Simulation summary

1. NaLuPd6O8 in Pm-3, r2SCAN structure: PBEsol + Boltzmann transport with a constant mean free path (remark: not checked against measurements; it has a gap, or nearly one, in some functional, so may be no metal) transverse orbital magnetoresistance Δρ/ρ (averaged over three axes, with field times mean free path at 100 T nm) 4.9 %, transverse orbital magnetoresistance Δρ/ρ (averaged over three axes, with field times mean free path at 1000 T nm) 140 %, longitudinal orbital magnetoresistance Δρ/ρ (averaged over three axes, with field times mean free path at 100 T nm) 2.0 %, longitudinal orbital magnetoresistance Δρ/ρ (averaged over three axes, with field times mean free path at 1000 T nm) 26 %
2. pyridine adsorbed on bare α-MoO3(010), coverage 0.77 per nm², intact: r2SCAN+rVV10 deformation energy of the surface 0.02 eV, deformation energy of the adsorbate 0.01 eV, interaction energy of the deformed adsorbate and surface -0.38 eV, nonlocal dispersion term of the adsorption energy -0.22 eV
3. free-standing (110) slab of cubic (Fm-3m) ZrO2 with 8 cation layers, with 2 H2O taken up on each face per 36 Å² cell: r2SCAN+rVV10 (remark: not checked against measurements; the film left that phase as it relaxed, and what it became depends on the search) change from the bulk in the spacing between cation layers 1 and 2 (counted from the surface, mean of both faces) -14.8 %, change from the bulk in the spacing between cation layers 2 and 3 (counted from the surface, mean of both faces) 16.9 %, change from the bulk in the spacing between cation layers 3 and 4 (counted from the surface, mean of both faces) -10.2 %, change from the bulk in the spacing between cation layers 4 and 5 (counted from the surface, mean of both faces) 14.9 %
4. elementary step SiCl2I2* → SiClI2* + Cl* on the Si-terminated (011) surface of PtSi (axes b < a < c): RPBE//rev-vdW-DF2 (remark: not checked against measurements; a pose with a barely broken bond is lower; a bond is so stretched that an adsorbate may be little more than its pieces) reaction energy (each species adsorbed separately) -1.45 eV
5. diamond cubic elemental silicon, complex of a hydrogen interstitial defect and an iron interstitial defect (H_i–Fe_i), charge +1, spin 1, about Cs symmetry, nucleus: Si with 1 H at 1.64 Å, 4 Si at 2.36 to 2.55 Å and 1 Fe at 2.44 Å, 2.44 Å from the atom with the most spin: PBEsol on HSE06 geometries (remark: the isotropic part lacks core polarization) isotropic ²⁹Si hyperfine coupling a 15.1 MHz, axial ²⁹Si hyperfine coupling b (A∥ = a + 2b) -2.19 MHz
6. TiN(111) ending in a complete oxygen layer at the would-be nitrogen sites, with every third O atom bonded to H, acetylacetone (enol) adsorbed, 0.93 nm² cell: transition-state theory on r2SCAN+rVV10 (remark: not checked against measurements) Arrhenius activation energy of molecular desorption (250 °C) 0.96 eV, log10 of the prefactor of molecular desorption in s⁻¹ (250 °C) 18.1, log10 of the rate constant of molecular desorption in s⁻¹ (150 °C) 6.6, log10 of the rate constant of molecular desorption in s⁻¹ (250 °C) 8.8, log10 of the rate constant of molecular desorption in s⁻¹ (350 °C) 10.3, log10 of the rate constant of molecular desorption in s⁻¹ (450 °C) 11.3
7. amorphous In-Ga-Zn-O (In:Ga:Zn = 2:1:1), In atom (bonded to 6 O at 2.13 to 2.39 Å), defect-free, quenched sample 2: HSE06 on r2SCAN geometries (remark: such values missed their lab check, which had only other elements; a learned potential made the glass) quadrupole coupling C_Q of ¹¹⁵In 150 MHz
8. amorphous Al2O3 film surface with an areal OH density of 7.2/nm², reaction O-H* + Ru(EtCp)2 → O-Ru(EtCp)* + EtCpH (Ru(EtCp)2 = bis(ethylcyclopentadienyl)ruthenium), 1.11 nm² cell: r2SCAN+rVV10 (remark: one patch of a glass that a learned potential made; the slab has a lower form) length of the new Ru-O bond in the product 2.06 Å
9. amorphous In-Ga-Zn-O (In:Ga:Zn = 4:1:1), O atom (neighbours In at 2.00 Å (which has 5 O), In at 2.06 Å (6 O), In at 2.19 Å (5 O)), defect-free, quenched sample 3, 1 eV broadening, energy scale calibrated to ZnO's measured peak: r2SCAN with a full core hole (remark: such values missed their lab check; a learned potential made the glass) onset of the O K-edge absorption (where the cross-section reaches 0.25 Mb) 531.09 eV, centroid of the O K-edge absorption (over 528 to 548 eV) 538.53 eV, peak energy of the O K-edge absorption (1st of 5 peaks) 532.6 eV, peak energy of the O K-edge absorption (2nd of 5 peaks) 536.2 eV, peak energy of the O K-edge absorption (3rd of 5 peaks) 539.3 eV, peak energy of the O K-edge absorption (4th of 5 peaks) 542.6 eV
10. amorphous SiO2 surface model (OH coverage = 4.1 nm⁻²), band of the C-C stretch of CH bonded to two C and Hf (mixed with the skeletal bend at Hf bonded to five C, N and two O; the lower in wavenumber of 2 such; one mode per cell) at the reacting site after the step O-H* + O-Hf(C5H5)(NMe2)2* → (O)2Hf(C5H5)(NMe2)* + HNMe2 (earlier: HfCp(NMe2)3 binds at O-H and loses NMe2 as HNMe2), 1.5 nm² cell: r2SCAN+rVV10 (remark: not checked against measurements; one small patch, and a learned potential made the glass; the product may have lower forms) infrared intensity (per cell, field normal to the surface) 1.4 km/mol
11. amorphous In-Ga-Zn-O (In:Ga:Zn = 4:2:3), O atom (bonded to 3 In and 1 Zn; 3.00 Å from the defect) at an O vacancy (charge +2; the missing O was bonded to 2 In and 1 Ga; nearest metals In at 2.3 Å, In at 2.3 Å, Ga at 2.4 Å, Zn at 2.6 Å and Zn at 3.4 Å): HSE06 on r2SCAN geometries (remark: such values missed their lab check; a learned potential made the glass) quadrupole coupling C_Q of ¹⁷O -2.81 MHz
12. adsorbed AlCl3 on rutile TiO2(110) after fluorination to 5.2 terminal plus 5.2 bridging F per nm², coverage 0.87 per nm², intact: rev-vdW-DF2//r2SCAN+rVV10 (remark: not checked against measurements; the gap nearly closes, so it's sensitive to the cell and method; depends on the slab's thickness; counts from the monomer, though the vapour can be largely dimers; the surface is metastable, as it has a lower form) adsorption energy (negative if bound) -0.90 eV
13. substitutional Ga at the Ni site 0.5 Å below the Ni/Si-terminated NiSi(111) surface, axes b < a < c: rev-vdW-DF2 (remark: this method missed its lab check on pure metals; a host atom moved far off its site) substitution energy (Ga taken from gaseous GaH3 minus 3/2 H2, Ni returned to ferromagnetic solid Ni) -0.99 eV, segregation energy (from the like site 4.0 Å deep, negative if this site is favored) -1.83 eV
14. free pair of neutral antimony and cesium atoms, lowest electronic state found, head-on collision, by centre-of-mass energy: scalar-relativistic CCSD(T) (remark: not checked against measurements) distance of closest approach (at 1000 eV) 0.749 Å, distance of closest approach (at 3000 eV) 0.537 Å
15. free pair of neutral boron and silver atoms, lowest electronic state found, head-on collision, by centre-of-mass energy: scalar-relativistic PBE0 (remark: not checked against measurements) distance of closest approach (at 1 eV) 1.530 Å, distance of closest approach (at 3 eV) 1.427 Å, distance of closest approach (at 10 eV) 1.239 Å, distance of closest approach (at 30 eV) 1.026 Å, distance of closest approach (at 100 eV) 0.796 Å, distance of closest approach (at 300 eV) 0.597 Å
16. intermediate in the aqueous cleavage of the Si-O bond of Si(OSiH3)(OH)2-OSiH3 (a cluster model of SiO2) by water (helped by NH3), 3 further explicit waters, etchant at 1 mol/L, associative path; at this point: adduct: ωB97M-V/SMD//B3LYP-D4 Si-O Wiberg bond order (bond to the leaving group) 0.50, intrinsic atomic orbital charge on the central Si 1.85 e, intrinsic atomic orbital charge on the leaving O -1.02 e